With r2SCAN, we obtain for Dy2MgGe2 (space group P4/mbm) a K_0 of 80 GPa. With r2SCAN, we obtain for Hf2ONCl2 (space group R3m) a mass per unit volume of 7.18 g/cm3, a signed distance to the hull of all other phases (positive above) of 110 meV/atom, an E_coh per atom of 6.19 eV atom⁻¹ and a DOS(E_F) of 0.19 per eV per atom. With Boltzmann equation in PET-MAD, on a structure that the potential relaxed and DFT didn't, we obtain for Cs2Pb2O3 (space group I2_13) (temperature: 300) a MLIP-BTE ⟨κ_lat⟩ at 300 K of 0.94 W m⁻¹ K⁻¹, a κ_L along the highest-κ_L direction (BTE, MLIP, 300 K) of 0.94 W m⁻¹ K⁻¹, a min. principal κ_L (300 K, BTE, MLIP) of 0.94 W m⁻¹ K⁻¹, a highest-to-lowest directional ratio of lattice thermal conductivity κ_l at 300 K obtained by solving the BTE with a machine learning potential (MLP) of 1.00, a direction-averaged LTC in the isotopically pure limit at 300 K (MLP-based phonon BTE) of 0.94 W m⁻¹ K⁻¹ and a mean relative phonon linewidth at 300 K (BTE, machine-learning potential) of 5.88 %. With r²SCAN+U, we obtain for KLaMn2O6 (space group Fm-3m) a K_0 of 197 GPa. Calculations on BeGa2SnAs4 (space group I-42m) with HSE06 with spin-orbit coupling yield a m*_DOS,e (n side) of 0.72 m_0 and a calculated minimum direct gap minus fundamental gap of 0.03 eV. Calculations on MgGa2SiAs4 (space group I-42m) with HSE06 yield a calculated min. direct gap of 1.55 eV. Calculations on Mg4P6ON12 (space group I-43m) with first-order quasi-harmonic phonons in HSE06 (with r²SCAN's k-mesh correction) yield a HSE06 volume at 300 K including vibrational effects of 11.59 Å^3/atom, a fraction of the positive expansion contribution compensated by NTE modes (mode Grüneisen parameter γ_i < 0) at 300 K, calculated with HSE06 of 6 %, a HSE06 a-axis CTE at 300 K of 3.3 ppm/°C, a HSE06 α_b at 300 K of 3.3 ppm/°C, a HSE06 linear thermal expansivity parallel to c at T = 300 K of 3.3 ppm/°C and a HSE06 minimum directional coefficient of thermal expansion α_min at 300 K of 3.3 ppm/°C. With r2SCAN, we obtain for Fe3Co2Ir3 (104) (space group P4/mmm) a surface energy per unit area of 2.38 J m⁻². Calculations on RhBe8Ga (space group R-3m) with r2SCAN yield a volume per atom of 9.3 Å^3/atom. With r2SCAN, we obtain for Ti4NbCN4 (space group P6_3mc) a ΔH_f of -1.66 eV atom⁻¹. With HSE06, we obtain for SrNb2Se4 (space group Pbcm) a ΔH_f of -1.39 eV atom⁻¹. Calculations on Mg13HgSi7 (space group R3) with r2SCAN yield a mass per unit volume of 2.66 g/cm3, a signed distance to the hull of all other phases (positive above) of 35 meV/atom and an E_coh per atom of 2.80 eV atom⁻¹. Calculations on BeGa4S7 (space group C2) with a fit to the RPA's screening (on r²SCAN's bands) yield a screening parameter of 1.27 Å⁻¹. With a thermal average over PBEsol's bands (fitted to HSE06's), we obtain for monoclinic zinc diarsenide a hole conductivity effective mass (HSE06 bands) of 0.349 m_0. With r2SCAN, we obtain for NaMg7Fe4H24 (space group P-43m) a ΔH_f of -0.27 eV atom⁻¹. Calculations on V2BrClF4 (space group P2/m) with r²SCAN+U+rVV10 yield a K_0 of 47 GPa. With r2SCAN, we obtain for AuI (space group P42/ncm) a shear modulus of 4 GPa and a tensile modulus of 10 GPa. With DD-r²SCANH with spin-orbit coupling, we obtain for Cs2Ag2Cu2TaVTe8 (space group P2_1) a calculated energy gap of 1.50 eV. Calculations on CaTl2 (space group P6_222) with a learned potential, on a structure that the potential relaxed and DFT didn't yield a volume of the MLFF-optimized structure without DFT optimization of 28.00 Å^3/atom, a MLIP formation energy (MLIP-relaxed structure, no DFT relaxation) of -0.318 eV atom⁻¹ and an energy relative to competing phases from a machine-learning potential, on a geometry optimized with the potential but not with DFT of 64 meV/atom. Calculations on Li5Nb5WO18 (space group P3) with r²SCANh yield a volume per atom of 10.8 Å^3/atom. Calculations on Fe14GaAl (001) (space group Cmmm) with r2SCAN yield a surface energy per unit area of 2.15 J m⁻². Calculations on KHg2AlTe4 (space group C222_1) with r2SCAN yield a magnetic moment of 0.00 μ_B/atom. Calculations on BaGa2Si4 (space group Cmcm) (no spin) with r2SCAN yield a ΔH_f of -0.27 eV atom⁻¹. With r²SCAN+rVV10, we obtain for Cd4Sb3As (space group Pc) a volume per atom of 27.4 Å^3/atom.